First-principles data

At the harmonic transition-state theory on r2SCAN+rVV10//rev-vdW-DF2 level, the reaction COOH* → CO2* + H* on Si-terminated ZrSi2(021) (axes c < a < b) (remark: the same calculation in rev-vdW-DF2 missed its lab check on barriers) shows a log10 of the forward rate constant in s⁻¹ at 200 °C of 5.9, a log10 of the forward rate constant in s⁻¹ at 300 °C of 7.0, a log10 of the forward rate constant in s⁻¹ at 400 °C of 7.8 and a log10 kb (s⁻¹ per site, unit coverages) at 300 °C of 4.8.

According to harmonic transition-state theory on r2SCAN+rVV10//rev-vdW-DF2, the reaction Hf(N(CH3)2)3(Cp)* → Hf(cyclo[CCHCHCHCH])(N(CH3)2)3* + H* on Hf/N-terminated HfN(100) (remark: the same calculation in rev-vdW-DF2 missed its lab check on barriers) has a log10 of the forward rate constant in s⁻¹ at 200 °C of 7.7, a log10 of the forward rate constant in s⁻¹ at 300 °C of 8.7, a log10 of the forward rate constant in s⁻¹ at 400 °C of 9.3 and a log10 of the probability of reaction per surface impingement from the gas at 300 °C of 0.0.

According to harmonic transition-state theory on RPBE//rev-vdW-DF2, dissociation of adsorbed H2 into 2 adsorbed H atoms on Ir(111) at a N precoverage of 5.8 nm⁻² (slab area 1.03 × 10⁻¹⁴ cm² per cell) (remark: a stray imaginary mode, so a lower structure may lie near; the saddle is mainly another motion than the bond's breaking) has a log10 of the forward rate constant in s⁻¹ at 200 °C of 10.3, a log10 of the forward rate constant in s⁻¹ at 300 °C of 10.5 and a log10 of the forward rate constant in s⁻¹ at 400 °C of 10.6.

At the harmonic transition-state theory on RPBE//rev-vdW-DF2 level, the reaction Ru(tmm)(CO)3* → Ru(CO)3* + tmm* on Ru(10-15) precovered with 8.9 CO per nm² (1.69 nm² cell, tmm: trimethylenemethane) (remark: an adsorbed state may be short-lived; the saddle has no imaginary mode on a rigid slab; may be too fast, as any rise to the separated fragments isn't counted; the reactant is unbound in this method, so this means little) shows a log10 of the forward rate constant in s⁻¹ at 200 °C of 7.0, a log10 of the forward rate constant in s⁻¹ at 300 °C of 8.2 and a log10 of the forward rate constant in s⁻¹ at 400 °C of 8.9.

At the harmonic transition-state theory on RPBE//rev-vdW-DF2 level, HCOOH(ad) → HCOO(ad) + H(ad) on EtCp/Rh(111) (EtCp precoverage 1.9 × 10¹⁴ cm⁻²) (slab area 1.57 × 10⁻¹⁴ cm² per cell) (remark: the reactant is unbound in this method, so this means little) shows a log10 of the forward rate constant in s⁻¹ at 200 °C of 12.3, a log10 of the forward rate constant in s⁻¹ at 300 °C of 12.5 and a log10 of the forward rate constant in s⁻¹ at 400 °C of 12.6.

According to harmonic transition-state theory on rev-vdW-DF2, the decomposition of the NO adsorbate to N and O adatoms on platinum (111) (remark: this method missed its lab check on barriers) has a log10 of the forward rate constant in s⁻¹ at 200 °C of -9.3, a log10 of the forward rate constant in s⁻¹ at 300 °C of -5.5, a log10 of the forward rate constant in s⁻¹ at 400 °C of -2.8 and a log10 kb (s⁻¹ per site, unit coverages) at 300 °C of -5.7.

At the harmonic transition-state theory on optB88-vdW//rev-vdW-DF2 level, the reaction Sc(MeCp)* + H* → Sc* + MeCpH* on Sc/Si-terminated ScSi(010) (axes c < a < b) (MeCpH: 1-methylcyclopentadiene) (remark: the same calculation in rev-vdW-DF2 missed its lab check on barriers; the saddle is only one stage's, and another may be higher; a lower path, on which other bonds change too, may exist; DFT didn't follow the whole path) shows a log₁₀(k1/s⁻¹), forward step, per site with θ = 1 for each adsorbed reactant, T = 200 °C of -14.2, a log₁₀(k1/s⁻¹), forward step, per site with θ = 1 for each adsorbed reactant, T = 300 °C of -9.5, a log₁₀(k1/s⁻¹), forward step, per site with θ = 1 for each adsorbed reactant, T = 400 °C of -6.1 and a log10 kb (s⁻¹ per site, unit coverages) at 300 °C of 7.2.

According to harmonic transition-state theory on r2SCAN+rVV10//rev-vdW-DF2, SiH2Br_ads → SiH2_ads + Br_ads on silicon-terminated Mo5Si3(110) (remark: the same calculation in rev-vdW-DF2 missed its lab check on barriers) has a log10 of the forward rate constant in s⁻¹ at 200 °C of 4.4, a log10 of the forward rate constant in s⁻¹ at 300 °C of 5.8, a log10 of the forward rate constant in s⁻¹ at 400 °C of 6.9 and a log10 kb (s⁻¹ per site, unit coverages) at 300 °C of 3.2.

At the harmonic transition-state theory on r2SCAN+rVV10//rev-vdW-DF2 level, the reaction AlH(CH3)2* → Al(CH3)2* + H* on Al/Sc-terminated Al3Sc(111) precovered with 3.0 (Cp) per nm² (2.03 nm² cell) (remark: the same calculation in rev-vdW-DF2 missed its lab check on clean surfaces' barriers; the surface itself rearranges; may include a further rebuilding of the surface) shows a log10 of the forward rate constant in s⁻¹ at 200 °C of 12.8, a log10 of the forward rate constant in s⁻¹ at 300 °C of 12.8, a log10 of the forward rate constant in s⁻¹ at 400 °C of 12.8, a log10 kb (s⁻¹ per site, unit coverages) at 300 °C of 10.2 and a log10 of the reactive sticking probability at 300 °C, assuming no blocking by the layer of 0.0.

At the harmonic transition-state theory on r2SCAN+rVV10//rev-vdW-DF2 level, the reaction Al(hfac)(CH3)2* → Al(CH3)2* + hfac* on Al/Cu-terminated θ-CuAl2(101) (hfac: hexafluoroacetylacetonate) (remark: the same calculation in rev-vdW-DF2 missed its lab check on barriers; no saddle, and the path may rise further) shows a log10 of the forward rate constant in s⁻¹ at 200 °C of 5.8, a log10 of the forward rate constant in s⁻¹ at 300 °C of 7.4, a log10 of the forward rate constant in s⁻¹ at 400 °C of 8.5 and a log10 of the probability of reaction per surface impingement from the gas at 300 °C of 0.0.

At the harmonic transition-state theory on r2SCAN+rVV10//rev-vdW-DF2 level, the reaction AlCl3* → AlCl2* + Cl* on Al/Ni-terminated NiAl(110) precovered with 3.0 Me-amd per nm² (1.64 nm² cell, Me-amd: N,N'-dimethylacetamidinate) (remark: the same calculation in rev-vdW-DF2 missed its lab check on clean surfaces' barriers; may be too fast, as any rise to the separated fragments isn't counted) shows a log10 of the forward rate constant in s⁻¹ at 200 °C of 11.2, a log10 of the forward rate constant in s⁻¹ at 300 °C of 11.4 and a log10 of the forward rate constant in s⁻¹ at 400 °C of 11.6.

According to harmonic transition-state theory on RPBE//rev-vdW-DF2, TiF4* → TiF3* + F* on Si-terminated C54-TiSi2(111) with preadsorbed CH3 at 8.8 nm⁻² (slab area 1.36 × 10⁻¹⁴ cm² per cell) (remark: the surface itself rearranges; the layer rearranges into a higher form than its reference, and a lower one may exist; may include a further rebuilding of the surface; DFT didn't follow the whole path; may be too fast, as any rise to the separated fragments isn't counted) has a log10 of the forward rate constant in s⁻¹ at 200 °C of -15.5, a log10 of the forward rate constant in s⁻¹ at 300 °C of -10.9, a log10 of the forward rate constant in s⁻¹ at 400 °C of -7.7 and a log10 of the reactive sticking probability at 300 °C, assuming no blocking by the layer of -26.7.

According to harmonic transition-state theory on RPBE//rev-vdW-DF2, MoO2I2* → MoOI2* + O* on Mo(110) precovered with 14.3 Zn/nm² (slab area 1.12 × 10⁻¹⁴ cm² per cell) (remark: an adsorbed state may be short-lived; it may split as it lands; DFT didn't follow the whole path; may be too fast, as any rise to the separated fragments isn't counted) has a log10 of the forward rate constant in s⁻¹ at 200 °C of 1.3, a log10 of the forward rate constant in s⁻¹ at 300 °C of 3.3 and a log10 of the forward rate constant in s⁻¹ at 400 °C of 4.6.

According to harmonic transition-state theory on RPBE//rev-vdW-DF2, decomposition of RuF5* to RuF4* + F* on Ru/Si-terminated RuSi(110) in the CsCl structure type, preloaded with 10.3 F/nm² (slab area 0.97 × 10⁻¹⁴ cm² per cell) (remark: the surface itself rearranges; the layer rearranges into a lower form than its reference; an adsorbed state may be short-lived; the layer has a lower arrangement that the search missed; counts from the reactant's rearranged layer; the top may be too high, as its layer is in a higher form than the reactant's; the search may have missed a lower arrangement of the layer; may include a further rebuilding of the surface; the layer is metastable; no saddle was found on the path; may be too fast, as any rise to the separated fragments isn't counted) has a log10 of the forward rate constant in s⁻¹ at 200 °C of 12.4, a log10 of the forward rate constant in s⁻¹ at 300 °C of 12.7 and a log10 of the forward rate constant in s⁻¹ at 400 °C of 13.0.

At the harmonic transition-state theory on optB88-vdW//rev-vdW-DF2 level, breakdown of CHCN already adsorbed on Al/Ru-terminated RuAl(110) into CH* and CN* (remark: the same calculation in rev-vdW-DF2 missed its lab check on barriers) shows a log10 of the forward rate constant in s⁻¹ at 200 °C of 8.2, a log10 of the forward rate constant in s⁻¹ at 300 °C of 9.1, a log10 of the forward rate constant in s⁻¹ at 400 °C of 9.7 and a log10 kb (s⁻¹ per site, unit coverages) at 300 °C of 0.9.

At the harmonic transition-state theory on RPBE//rev-vdW-DF2 level, SiClN(C(CH3)(NCH3))(CH3)* → SiN(C(CH3)(NCH3))(CH3)* + Cl* on the Co/Si-terminated CoSi2(110) surface (remark: the saddle is mainly another motion than the bond's breaking) shows a log10 of the forward rate constant in s⁻¹ at 200 °C of 0.9, a log10 of the forward rate constant in s⁻¹ at 300 °C of 3.0, a log10 of the forward rate constant in s⁻¹ at 400 °C of 4.4 and a log10 kb (s⁻¹ per site, unit coverages) at 300 °C of -4.4.

At the harmonic transition-state theory on RPBE//rev-vdW-DF2 level, Al(C2H5)2* + NiCl2* → Al(C2H5)2Cl* + NiCl* on Ni2Al3(10-11) (Al termination) (remark: the saddle is only one stage's, and another may be higher; DFT didn't follow the whole path) shows a log₁₀(k1/s⁻¹), forward step, per site with θ = 1 for each adsorbed reactant, T = 200 °C of 8.3, a log₁₀(k1/s⁻¹), forward step, per site with θ = 1 for each adsorbed reactant, T = 300 °C of 9.1, a log₁₀(k1/s⁻¹), forward step, per site with θ = 1 for each adsorbed reactant, T = 400 °C of 9.8 and a log10 kb (s⁻¹ per site, unit coverages) at 300 °C of 7.7.

At the harmonic transition-state theory on rev-vdW-DF2 level, the reaction Mo((CH3)3CN)2(N(CH3)2)2* → Mo((CH3)3CN)2(CH3NCH2)(N(CH3)2)* + H* on Si-terminated tetragonal MoSi2(112) precovered with 3.6 I per nm² (slab area 1.65 × 10⁻¹⁴ cm² per cell) (remark: this method missed its lab check on clean surfaces' barriers; may be too fast, as any rise to the separated fragments isn't counted) shows a log10 of the forward rate constant in s⁻¹ at 200 °C of -2.6, a log10 of the forward rate constant in s⁻¹ at 300 °C of 0.2 and a log10 of the forward rate constant in s⁻¹ at 400 °C of 2.1.

According to harmonic transition-state theory on RPBE//rev-vdW-DF2, the reaction cyclo[C(CH3)(SiCl3)CHCHCHCH]* → cyclo[C(CH3)(SiCl2)CHCHCHCH]* + Cl* on Si-terminated HfSi(210) (axes b < c < a) (remark: the reactant is unbound in this method, so this means little) has a log10 of the forward rate constant in s⁻¹ at 200 °C of 1.7, a log10 of the forward rate constant in s⁻¹ at 300 °C of 3.7 and a log10 of the forward rate constant in s⁻¹ at 400 °C of 5.1.

According to harmonic transition-state theory on r2SCAN+rVV10//rev-vdW-DF2, the reaction Pt(CH2CHCH2)2* → Pt(CH2CHCH2)* + CH2CHCH2* on Si-terminated PtSi(011) (axes b < a < c) precovered with 3.8 CH2CHCH2 per nm² (slab area 1.58 × 10⁻¹⁴ cm² per cell) (remark: the same calculation in rev-vdW-DF2 missed its lab check on clean surfaces' barriers; the layer rearranges into a higher form than its reference, and a lower one may exist; no saddle, and the path may rise further; may be too fast, as any rise to the separated fragments isn't counted) has a log10 of the forward rate constant in s⁻¹ at 200 °C of 8.0, a log10 of the forward rate constant in s⁻¹ at 300 °C of 8.9 and a log10 of the forward rate constant in s⁻¹ at 400 °C of 9.6.

At the harmonic transition-state theory on RPBE//rev-vdW-DF2 level, the reaction Ni(iPr-amd)2* + H* → Ni(iPr-amd)* + HiPr-amd* on Ni/Si-terminated NiSi(111) (HiPr-amd: N,N'-diisopropylacetamidine, iPr-amd: N,N'-diisopropylacetamidinate) (remark: the surface itself rearranges) shows a log₁₀(k1/s⁻¹), forward step, per site with θ = 1 for each adsorbed reactant, T = 200 °C of 5.9, a log₁₀(k1/s⁻¹), forward step, per site with θ = 1 for each adsorbed reactant, T = 300 °C of 7.3, a log₁₀(k1/s⁻¹), forward step, per site with θ = 1 for each adsorbed reactant, T = 400 °C of 8.3 and a log10 kb (s⁻¹ per site, unit coverages) at 300 °C of -14.7.

At the harmonic transition-state theory on r2SCAN+rVV10//rev-vdW-DF2 level, Zr(CH3)F3* splitting into ZrF3* and CH3* on the (110) facet of D0₂₃-ZrAl3, Al-terminated (remark: the same calculation in rev-vdW-DF2 missed its lab check on barriers) shows a log10 of the forward rate constant in s⁻¹ at 200 °C of 1.3, a log10 of the forward rate constant in s⁻¹ at 300 °C of 3.5, a log10 of the forward rate constant in s⁻¹ at 400 °C of 5.0 and a log10 kb (s⁻¹ per site, unit coverages) at 300 °C of 8.2.

At the harmonic transition-state theory on RPBE//rev-vdW-DF2 level, the reaction SiH3N(CH3)2* → SiH2N(CH3)2* + H* on Si-terminated TaSi2(10-12) precovered with 17.7 Ta per nm² (1.53 nm² cell) (remark: an adsorbed state may be short-lived; it may split as it lands; the layer has a lower arrangement that the search missed; may be too fast, as any rise to the separated fragments isn't counted) shows a log10 of the forward rate constant in s⁻¹ at 200 °C of 10.5, a log10 of the forward rate constant in s⁻¹ at 300 °C of 11.0 and a log10 of the forward rate constant in s⁻¹ at 400 °C of 11.3.

According to harmonic transition-state theory on r2SCAN+rVV10//rev-vdW-DF2, the reaction TiCp2* → Ti(cyclo[CCHCHCHCH])(Cp)* + H* on Si-terminated TiSi(210) (axes b < c < a) (remark: the same calculation in rev-vdW-DF2 missed its lab check on barriers; the surface itself rearranges) has a log10 of the forward rate constant in s⁻¹ at 200 °C of 9.4, a log10 of the forward rate constant in s⁻¹ at 300 °C of 10.3 and a log10 of the forward rate constant in s⁻¹ at 400 °C of 10.9.